Formula; Space group; Functional; Static k value
Li6OTe2; P-3m1; r2SCAN+D3(BJ)-ATM; 15.8